Simulation summary

Formula & Symmetry & System & Functional & Remark & Result \\
\hline
diamond cubic Si & - & substitutional boron, ground-state configuration in each charge state & DD-r2SCAN & - & relaxation volume ΔV_rel of the -1 charge state, Fermi energy at the valence band edge -18.0 Å³; relaxation volume (charge state -1, electron reservoir at the CBM) -15.3 Å³; linear strain dependence of the formation energy under in-plane biaxial tension on (001), defect charge -1, Fermi level pinned at the valence band edge 141 meV/%; strain derivative of the defect formation energy under uniaxial tension along [110], charge state -1, Fermi level at the VBM 66 meV/% \\
NH2/NH-terminated a-Si3N4 (4.3 NH2 nm⁻², 4.3 NH nm⁻²) & - & B atom (bonded to 3 Cl, and to N of the surface) of intact adsorbed BCl3, coverage 0.86 × 10¹⁴ cm⁻² & r2SCAN ΔSCF on r2SCAN+rVV10 geometries & not checked against measurements; one small patch, and a learned potential made the glass; the surface is metastable, as it has a lower form & B 1s chemical shift referenced to the boron atom bonded to 3 Cl in the free BCl3 molecule -3.65 eV; initial-state contribution to the boron 1s chemical shift from boron with 3 bonded chlorine neighbours in BCl3 vapour -2.23 eV; final-state effect on the B 1s core-electron binding energy shift from B bonded to 3 Cl in gaseous BCl3 -1.42 eV \\
cubic AuIn2 & Fm-3m, no. 225 & (110)-oriented single crystal, current in the (110) plane at 90° to [1-10], completely diffuse boundary scattering at the surfaces & r2SCAN + a Boltzmann size-effect model & not checked against measurements; its bulk resistivity comes from a calculation that missed its lab check & thin-film resistivity at 295 K and 5 nm thickness 16.3 uOhm cm; thin-film resistivity at 295 K and 10 nm thickness 12.3 uOhm cm; thin-film resistivity at 295 K and 20 nm thickness 10.1 uOhm cm \\
Ti_2 cluster on low-cristobalite SiO2(101) with 4.9 single silanol groups per square nanometre & - & lowest-energy structure found, unreacted with the surface & rev-vdW-DF2 & the same calculation in r2SCAN+rVV10 missed its lab check; may include a change of the surface itself; an atom lies within the surface; rests on an intact structure that is metastable against reacting with the surface; the flat form isn't level & cluster binding energy per atom vs. separated adatoms on the surface (positive = bound) 1.61 eV; dissociation energy for loss of one atom as an isolated adatom 3.21 eV; excess energy per atom relative to the bulk metal 2.55 eV; binding energy per atom relative to free atoms (positive = bound) 2.84 eV \\
amorphous InGaZnO4 of low density (5.53 g/cm³) & - & O atom (bonded to 3 In and 1 Zn; 2.57 Å from the defect) at an O vacancy holding two H (charge 0; as two H on metals; the missing O was bonded to 4 In; nearest metals In at 2.1 Å, In at 2.3 Å, In at 2.3 Å, In at 2.5 Å and Zn at 3.5 Å) & r2SCAN meta-GGA & not checked against measurements; a learned potential made the glass; the structure isn't a minimum in HSE06; with the core hole its sign may differ & initial-state O 1s core-level binding energy shift relative to the O average in the defect-free film 0.03 eV; O 1s binding energy shift in the initial-state approximation, relative to the same atom without the defect -0.06 eV \\
clean Al(111) & - & C atom (in C2H5; bonded to 3 H and C) of reacted ZnEt2 (split into C2H5Zn (on Al) and C2H5 (on Al)), coverage 0.91 × 10¹⁴ cm⁻² & r2SCAN on r2SCAN+rVV10 geometries & other products may be lower & C Bader charge (ground state) -0.02 e; Bader charge of C with the core hole (hole charge included) -1.12 e; adsorbate Bader electron gain in the core-hole state (overstates charge transfer) 0.49 \\
m-HfO2 & - & magnesium replacing hafnium, charge -1, spin 1/2, about C1 symmetry, nucleus: Hf with 7 O at 2.04 to 2.23 Å, 2.23 Å from the atom with the most spin & HSE06 hybrid DFT & this charge is never the stable one; the isotropic part lacks core polarization & smallest-magnitude principal value of the ¹⁷⁷Hf hyperfine tensor -14.9 MHz; intermediate-magnitude principal value of the ¹⁷⁷Hf hyperfine tensor -15.7 MHz; ¹⁷⁷Hf HFC principal value Aii (greatest in magnitude) -17.5 MHz \\
gaseous IrI2 & - & name: iridium diiodide & ωB97M-V//ωB97X-D3(BJ) & - & ground-state spin multiplicity (2S + 1) 4 \\
gaseous AlC5H15N2, the monomer of Al2(NMe2)4(Me)2 & - & from the crystal with space group P21/c, 4 formula units per primitive cell, hypothetical packing copied from the Ga analogue, an ordered model of a disordered crystal & rev-vdW-DF2 & - & net dipole moment 0.15 D \\
a-Al2O3 with a surface OH coverage of 7.2 per nm² & - & reaction O-H* + MoO2Cl2 → O-MoO2Cl* + HCl at a full inhibitor layer of pyrrole (bound by pyrrole + OH* → C4H4N* + H2O; 2.7 per nm²), cell footprint 1.11 nm², gas pressure set to 10 Pa & transition-state theory on HSE06-D3(BJ)//r2SCAN+rVV10 & not checked against measurements; one patch of a glass that a learned potential made; the slab has a lower form; with estimated vibrations & log10(r_net / s⁻¹) per site at 250 °C, competing reactions neglected -1.2; log10(r_net / s⁻¹) per site at 400 °C, competing reactions neglected -1.1; log10(r_net / s⁻¹) per site at 550 °C, competing reactions neglected -1.0 \\
substitutional Ti on the S site in freestanding 1T-SnS2 monolayer & - & - & rev-vdW-DF2 & the same atoms are lower as another defect; not checked against measurements & formation energy when neutral (from hcp Ti and α-S) 1.36 eV \\
SiMe3Cl adsorbed on bare Mo(110) & - & coverage 0.89 per nm², intact & r2SCAN+rVV10 & at best metastable, as a reacted form is lower in r2SCAN+rVV10 & sum of the net atomic Bader charges over the adsorbate -0.06 e; Δφ upon adsorption -1.17 eV \\
C diffusion in bulk Rh & - & - & RPBE & the same calculation in r2SCAN missed its lab check & energy of substitutional C relative to the lowest-energy C configuration there 1.27 eV; E(C_i) − E(most stable C state there) 0.00 eV \\
hexagonal TaN & P-6m2, no. 187 & unsupported (0001) film with a thickness of 0.72 nm, made, 5 atomic layers, Ta-terminated on both sides, ordered N adlayer of 6.7 atoms/nm² on the top surface & r2SCAN meta-GGA & not checked against measurements; for the clean film: magnetic here, unlike the bulk, perhaps spuriously; for the clean film: not relaxed again in its lowest spin state & E_ads per N atom (vs. ½ N2, negative = exothermic, ZPE excluded) -2.60 eV \\
V_O defect in the interface region of a-HfO2 on a-In3GaZn2O8 & - & 3.9 Å into a-In3GaZn2O8 from interface 2, 4 In neighbors (EF = E_VBM of a-In3GaZn2O8, μ set by O2 molecules) & HSE06 hybrid DFT & one site in one model; the defect moves or rebonds away from this site; not converged with the cell's size; a lower structure may be missing; not checked against measurements & formation energy of the defect with charge q = +2 -2.29 eV \\
gas-phase ion-pair formation e⁻ + AsPhCl2 → AsPhCl⁺ + Cl⁻ + e⁻ & - & - & r2SCAN-D4//ωB97X-D3(BJ) & not checked against measurements & thermodynamic energy threshold E_thr at 0 K 7.11 eV \\
O(2×2)/Ru(0001) surface with hcp-site O at 1/4 ML coverage & - & C atom (bonded to O and 3 C) of intact adsorbed tBuOH, coverage 0.99 × 10¹⁴ cm⁻² & PBEsol ΔSCF on r2SCAN+rVV10 geometries & its lab check passed, but had no case like this; the hole is probably overscreened in this small cell & C 1s core-level binding energy (CLBE, Fermi-level reference, aligned to one measured peak) 286.61 eV \\
TiN (100), bare & - & reaction Mo(NtBu)2(NMe2)2 → Mo(NtBu)2(NMe2)* + NMe2* (Mo(NtBu)2(NMe2)2 = bis(tert-butylimido)bis(dimethylamido)molybdenum) at a full inhibitor layer of acetic acid (bound by AcOH → C2H3O2* + ½ H2; 5.6 per nm²), less one molecule per cell,, supercell area of 1.78 nm² & rev-vdW-DF2//r2SCAN+rVV10 & not checked against measurements; a structure isn't fully relaxed; from a constrained structure, not a true saddle & TS energy relative to separated reactants 1.23 eV; barrier height measured from the adsorbed state 2.17 eV; change in transition-state energy on inhibition, inhibited minus uninhibited, most favourable site on each surface 3.40 eV \\
amorphous 4:2:3 indium-gallium-zinc oxide & - & O atom (bonded to 2 In and 2 Zn; 2.95 Å from the defect) at an O vacancy holding one H (charge +1; as H on metal; the missing O was bonded to 2 In and 2 Ga; nearest metals Ga at 1.8 Å, Ga at 2.1 Å, In at 2.5 Å, In at 2.5 Å and Zn at 3.2 Å) & r2SCAN meta-GGA & such values missed their lab check; a learned potential made the glass & ¹⁷O quadrupolar coupling constant C_Q -2.12 MHz; electric field gradient asymmetry parameter 0.56 \\
WC & P-6m2 & Co migration by the vacancy mechanism, on W's site, paired with a vacancy of W & optB86b-vdW on r2SCAN geometries & not checked against measurements; activation energies built on it missed their lab check & in-plane migration barrier, (001) plane 3.47 eV; upper bound on the migration barrier for three-dimensional diffusion 4.10 eV; highest transition-state energy among the impurity hops, referenced to the ground-state impurity–vacancy complex 2.49 eV \\
fluorite AuAl2(110) with 16.3 O atoms per nm², deposited at random and annealed & - & average of 2 samples, 153 Å² surface supercell & r2SCAN meta-GGA & not checked against measurements; the bare face reconstructs in this cell & k∥-conserving fraction of electron reflection 0.29; interband reflection probability of electrons 0.50 \\
the gas-phase reaction BH2(iBu) → BH2 + iBu & - & - & ωB97M(2)//PBE0-D3(BJ) & not checked against measurements & bond dissociation enthalpy (BDE) at 298 K 436.3 kJ mol⁻¹ \\
hydroxylated β-Ga2O3(010), with 5.8 terminal OH and 5.8 bridging OH per nm² & - & reaction O-H* + Hf(NMe2)4 → O-Hf(NMe2)3* + HNMe2 (first ligand exchange), 1.37 nm² cell & rev-vdW-DF2//r2SCAN+rVV10 & r2SCAN+rVV10 missed its lab check on barriers; a barrierless path may exist; a lower path may exist; other bonds change too & activation energy relative to the initial point of the path 0.15 eV; transition state energy with respect to the isolated reactants -1.37 eV; energy barrier of the reverse surface reaction, from adsorbed products 0.86 eV; max(Ej − Ei) over all states i and later states j of the reaction path, including the desorbed state 0.82 eV \\
anatase TiO2(101) covered with 10.3 F per nm² & - & reaction Ti* + 4 F* + 4 Hhfac(g) → Ti vacancy + Ti(hfac)4(g) + 4 HF(g) at a top Ti atom (originally bonded to 4 O and 2 F), cell area 1.16 nm² & r2SCAN+rVV10 & this method missed its lab check on which materials etch & ΔE_overall per atom removed 4.31 eV \\